Nd5Ge3C [#162] / r2SCAN (remark: 4f moments left out; the magnetic order is undecided) / total magnetic moment per atom 0.09 Bohr magnetons per atom
rock salt MgS, N-for-S substitution (NS) / the study of a defect (r2SCAN, against HSE06's band edges, with one trapped carrier's self-interaction removed) / defect formation energy at mid-gap under the most favorable growth conditions 1.08 eV
Pt5B2 [C2/c] / r2SCAN+rVV10 / calculated band gap 0.00 eV
La7LuNb24O72 [#1], no spin / r2SCAN / enthalpy of formation -3.11 eV atom⁻¹
Ti3SiN2 [#194], interstitial Cl atom (Cl_i) / r2SCAN (remark: with the framework broken) / single-atom chlorine binding energy in the host -2.97 eV
Ru2Si3 [Pbcn] / r2SCANh / enthalpy of formation -0.72 eV atom⁻¹
InAlBi2 [I-42d] / RPBE / ΔE_H (RPBE) 0.52 eV
AgCu2PSe4(001) surface [#121] / r2SCAN+rVV10 (remark: may be polar) / surface energy 0.79 J m-2